Calculated properties

Ta$_{36}$Os$_8$C$_{35}$ in P-3, no. 147, NM calculation
functional: DFT (r2SCAN)
K$_0$: 336 GPa

KTlBr4 in P212121
functional: DD-r2SCANH with spin-orbit coupling
lowest direct band-to-band transition energy minus band gap in DD-r2SCANH: 0.00 eV

ZrMo$_2$Be$_2$C$_4$ in R-3m, no. 166
functional: DFT (r2SCAN)
E$_f$: -0.37 eV per atom

Ga$_5$Ge$_2$ in C2, no. 5
functional: DFT (r2SCAN)
magnetic moment: 0.00 μB/atom

Sr$_4$Be$_3$Si$_{20}$ in Pm-3n, no. 223
functional: DFT (r2SCAN)
E$_f$: -0.16 eV per atom

Ti$_{10}$NbW$_2$MoN$_{14}$ in P1, no. 1
functional: DFT (r2SCAN)
elastic shear modulus: 149 GPa
elastic modulus (E): 384 GPa

Sc$_3$Co$_3$GaGe$_2$ in P-62m, no. 189, (20-21)-oriented surface
functional: DFT (r2SCAN)
γ$_{surf}$: 1.73 J m⁻²

ZrSnN$_2$ in R3m, no. 160
functional: hybrid DFT (HSE06)
calculated band-gap energy: 1.45 eV

Cu$_2$Se in C2/m, no. 12
functional: r2SCAN+rVV10
remark: the crystal is unstable
exothermicity of the O$_2$ uptake reaction: 3.92 eV per molecule

cubic TiLi3RbS4 in P-43m
functional: QSGW
minimum direct band gap (QSGW): 5.79 eV

Na3PbS in R-3m
functional: r2SCAN+rVV10
V/N: 26.1 Å³ per atom

VWO$_4$ in Pbcn, no. 60
functional: DFT (r2SCAN)
elastic shear modulus: 116 GPa
elastic modulus (E): 300 GPa

CoNi6Ga in P-6m2
functional: DFT (r2SCAN)
crystal density: 9.21 g/cm³
energy relative to competing phases: 25 meV/atom
E$_{coh}$ per atom: 4.56 eV per atom
Fermi-level density of states: 0.77 per eV per atom

columbite TiO$_2$
functional: r2SCAN+U
magnetic moment: 0.00 μB/atom

CoHf$_2$O$_5$ in Cmc2$_1$, no. 36
functional: r2SCAN+U
V/N: 11.4 Å³ per atom

Co$_5$SiB$_2$ in I4/mcm, no. 140, (103)-oriented surface
functional: DFT (r2SCAN)
γ$_{surf}$: 2.48 J m⁻²